Simulation summary

With GGA-PBEsol, we obtain for Ti2VCu3 (P3m1) (at 15 GPa) an electronic DOS in a window of about ±0.2 eV centered on the Fermi energy of 0.827 states/eV per atom. With revPBE, we obtain for B2 NiMn (-1.5% uniaxial strain along [111]) an electronic DOS in a window of about ±0.2 eV centered on the Fermi energy of 0.746 states/eV per atom, a mean Fermi velocity ⟨vF⟩ of 3.693 10⁵ m/s, a degree of spin polarisation around EF of -52.88 %, a largest atomic spin magnetic moment of 3.589 μ_B, an energy relative to the unstrained structure of 2.371 meV/atom and a uniaxial stress (tension positive) of -3.891 GPa. With vdW-DF, we obtain for LaRh2As2 (P4/nmm) (-1.5% biaxial strain in the (001) plane) an electronic DOS in a window of about ±0.2 eV centered on the Fermi energy of 0.750 states/eV per atom, an energy relative to the unstrained structure of 2.695 meV/atom and an average in-plane stress (tensile positive) of -1.653 GPa. With GGA-PBE, we obtain for MnP-type NiGe (+1.5% biaxial strain in the (001) plane, other dimensions held) an electronic DOS in a window of about ±0.2 eV centered on the Fermi energy of 0.308 states/eV per atom, an energy relative to the unstrained structure of 5.742 meV/atom and an average in-plane stress (tensile positive) of 4.584 GPa. Calculations on Ba2PbSnO6 (P4/mmm) (+1.5% uniaxial strain along [100]) with GGA-PBEsol (remark: doubtful) yield an electronic DOS in a window of about ±0.2 eV centered on the Fermi energy of 0.054 states/eV per atom. With DFT-LDA, we obtain for hcp Sn (P63/mmc) (at 1.5 GPa) an electronic DOS in a window of about ±0.2 eV centered on the Fermi energy of 0.518 states/eV per atom. With WC, we obtain for rock-salt LaTe (Fm-3m) an electronic DOS in a window of about ±0.2 eV centered on the Fermi energy of 0.684 states/eV per atom, a mean Fermi velocity ⟨vF⟩ of 6.498 10⁵ m/s, an arithmetic mean of the Voigt and Reuss shear moduli of 23.98 GPa, a VRH-averaged elastic modulus E of 63.78 GPa, an elastic tensor component C11 of 162.2 GPa and an elastic tensor component C12 of 12.67 GPa. Calculations on fluorite-type CoSi2 (Fm-3m) (+2% biaxial strain in the (001) plane) with GGA-PBE yield an electronic DOS in a window of about ±0.2 eV centered on the Fermi energy of 0.350 states/eV per atom and a mean Fermi velocity ⟨vF⟩ of 7.291 10⁵ m/s.